Computed values

a-InGaZnO4 (cooling rate 3 K/ps), O atom (bonded to 1 Ga and 2 Zn; to 1 Ga and 3 Zn without the defect; 3.91 Å from the defect) at interstitial H (charge -1; as a hydroxyl; nearest metals Ga at 2.4 Å, Zn at 2.6 Å, Ga at 2.6 Å, In at 2.7 Å and In at 2.9 Å) by HSE06 on r2SCAN geometries (remark: such values missed their lab check; a learned potential made the glass; metals trap two of the electrons, and in HSE06 such forms are almost never as stable as charge +1; includes a lasting rearrangement of the glass) => quadrupole coupling C_Q of ¹⁷O 4.00 MHz